Computed values

| Crystal | Symmetry | experimental value | Method | Remark | E_f [eV atom⁻¹] |
|---|---|---|---|---|---|
| cubic Sr-Cd compound SrCd | Pm-3m, cubic | - | r²SCAN | - | -0.35 |
| Nb6CdIn | Pm-3 | - | MACE-MPA-0 (machine-learned potential) | - | 0.08 |
| CaF2-type CoSi2 | - | formation enthalpy = -24.6 kcal/mol (298 K) | r²SCAN | - | -0.42 |
| cubic MgCdAl4S8 (magnesium cadmium aluminum sulfide) | F-43m, cubic | - | LAK | doubtful: it includes the strain energy of another functional's geometry | -1.27 |